First-principles data

Compound & Case & Method & Remark & In 3d core-level binding energy shift relative to the In average in the defect-free film [eV] \\
\hline
InGaZnO$_{4}$ in a low-density amorphous state at 4.75 g/cm³ & In atom (neighbours O at 2.05, 2.06, 2.07 and 2.11 Å; nearest metal Ga at 2.89 Å; 2.97 Å from the defect) at an O vacancy (charge +2; the missing O was bonded to 2 In and 2 Zn; nearest metals Zn at 1.9 Å, Zn at 2.3 Å, In at 2.3 Å, In at 3.0 Å and Zn at 3.3 Å) & HSE06 ΔSCF on r2SCAN geometries & not checked against measurements; a learned potential made the glass; the structure isn't a minimum in HSE06; includes a lasting rearrangement of the glass; without the cell's charged background, about 0.2 eV higher per unit of positive charge & 0.09 \\